rev-vdW-DF2 gives delta-MoN in #186 ((0001)-plane biaxial strain: +1.5%) a DOS near EF (about ±0.4 eV) of 0.384 states/eV per atom.
PBE gives Fe in #139 ((001)-plane biaxial strain: -1%) a DOS near EF (about ±0.4 eV) of 1.203 states/eV per atom, a highest spin moment of any atom of 1.589 Bohr magnetons, an energy relative to the unstrained structure of 3.455 meV per atom and an average in-plane normal stress (+ tensile, − compressive) of -5.068 GPa. When unstrained Fe (γ (fcc), Fm-3m) is measured, the ordered moment is 0.7 μB (for Fe, approximate, metastable γ-Fe at low temperature).
PBEsol predicts that NbSSe in P3m1 (+1.6% biaxial strain in the (0001) plane) (remark: doubtful) has a DOS near EF (about ±0.4 eV) of 0.708 states/eV per atom.
LDA gives V6PN2 in #163 a DOS near EF (about ±0.4 eV) of 0.734 states/eV per atom and an energy difference ΔE with respect to the P312 ordered configuration of 10.03 meV per atom.
LDA gives Bi2SbS3 in #156 a DOS near EF (about ±0.4 eV) of 0.143 states/eV per atom.
LDA gives BaCuF4 in Cmc21 (-1% uniaxial strain along [001]) (remark: doubtful) a DOS near EF (about ±0.4 eV) of 0.304 states/eV per atom, an energy relative to the unstrained structure of 0.308 meV per atom and a σ (uniaxial, tension positive) of -0.927 GPa.
LDA gives TiMo2PtS8 in #156 (remark: doubtful) a DOS near EF (about ±0.4 eV) of 0.326 states/eV per atom.
rSCAN gives TaW2HfSe8 in #187 a DOS near EF (about ±0.4 eV) of 0.270 states/eV per atom.
r²SCAN+D3(BJ) predicts that ordered TiSe0.5Te1.5 in #11 has a DOS near EF (about ±0.4 eV) of 0.424 states/eV per atom.
PBE predicts that B-phase VO2 has a DOS near EF (about ±0.4 eV) of 0.417 states/eV per atom, a spin polarisation of the electronic states near the Fermi level of 92.37 % and a highest spin moment of any atom of 1.165 Bohr magnetons.
r²SCAN predicts that Ba2LaCu2BiO7 in #25 (remark: doubtful) has a DOS near EF (about ±0.4 eV) of 0.164 states/eV per atom.
rVV10 predicts that ordered SnReSe0.5Te3.5 in #156 has a DOS near EF (about ±0.4 eV) of 0.713 states/eV per atom.
LDA gives CuIn2Al3O8 in Cm (+1.6% biaxial strain in the (001) plane) a DOS near EF (about ±0.4 eV) of 0.112 states/eV per atom and a highest spin moment of any atom of 0.071 Bohr magnetons.
PBEsol gives RuNi3Si8 in Cmmm (+1% biaxial strain in the (001) plane, other dimensions held) a DOS near EF (about ±0.4 eV) of 0.248 states/eV per atom, an energy relative to the unstrained structure of 3.071 meV per atom and an average in-plane normal stress (+ tensile, − compressive) of 3.651 GPa.
rVV10 predicts that VSnTe4 in #10 has a DOS near EF (about ±0.4 eV) of 0.740 states/eV per atom and a highest spin moment of any atom of 1.208 Bohr magnetons.
vdW-DF predicts that Hf2ZrVO8 in Cmmm has a DOS near EF (about ±0.4 eV) of 0.274 states/eV per atom, a spin polarisation of the electronic states near the Fermi level of 99.55 % and a highest spin moment of any atom of 0.995 Bohr magnetons.
PBEsol predicts that RuNb2N3 in #189 has a DOS near EF (about ±0.4 eV) of 0.747 states/eV per atom.
LDA predicts that Sn6O in P-31c has a DOS near EF (about ±0.4 eV) of 0.482 states/eV per atom.
r²SCAN predicts that Ti5SnN6 in C2/m has a DOS near EF (about ±0.4 eV) of 0.453 states/eV per atom.
LDA gives Li4Mn3NiO8 in #166 (remark: not the ground state; doubtful) a DOS near EF (about ±0.4 eV) of 0.313 states/eV per atom and a spin polarisation of the electronic states near the Fermi level of -86.37 %.
PW91 gives HfSn3Se8 in Pm-3m (at 4 GPa) a DOS near EF (about ±0.4 eV) of 0.693 states/eV per atom.
PBE gives Ti2HfO5 in #8 a DOS near EF (about ±0.4 eV) of 0.344 states/eV per atom.
optB88-vdW predicts that W2Mo2SeTe7 in Pm (-1% biaxial strain in the (001) plane) has a DOS near EF (about ±0.4 eV) of 0.329 states/eV per atom.
rSCAN predicts that Hf3Al3C5 in #194 ((0001)-plane biaxial strain: +1%) has a DOS near EF (about ±0.4 eV) of 0.078 states/eV per atom.
optB88-vdW gives ordered WReS3.5Se0.5 in #156 a DOS near EF (about ±0.4 eV) of 0.398 states/eV per atom.
PBEsol gives Li2NiCo3O8 in #160 a DOS near EF (about ±0.4 eV) of 0.631 states/eV per atom, a spin polarisation of the electronic states near the Fermi level of 16.20 % and a highest spin moment of any atom of 1.460 Bohr magnetons.
rev-vdW-DF2 predicts that ordered TaW0.5Mo0.5Se4 in #44 has a DOS near EF (about ±0.4 eV) of 0.394 states/eV per atom.
PBE gives Ni2PAsS2 in P21 (-2% biaxial strain in the (001) plane) a DOS near EF (about ±0.4 eV) of 0.501 states/eV per atom, an energy relative to the unstrained structure of 9.284 meV per atom and an average in-plane normal stress (+ tensile, − compressive) of -5.067 GPa.
PBE gives W2Si in #72 a DOS near EF (about ±0.4 eV) of 0.583 states/eV per atom.
r²SCAN gives Nb8CN7 in #164 ([1-100]–[0001] shear strain: +4.5%) a DOS near EF (about ±0.4 eV) of 0.260 states/eV per atom.
PBE+D3(BJ) gives NiNb2S5 in Cmcm (-2.25% biaxial strain in the (010) plane) a DOS near EF (about ±0.4 eV) of 0.297 states/eV per atom, an energy relative to the unstrained structure of 9.764 meV per atom and an average in-plane normal stress (+ tensile, − compressive) of -3.661 GPa.
LDA gives Sc3Fe2Si3 in #63 ([100]–[010] shear strain: +3.38%) a DOS near EF (about ±0.4 eV) of 0.646 states/eV per atom, an energy relative to the unstrained structure of 5.548 meV per atom and a τ of 3.512 GPa.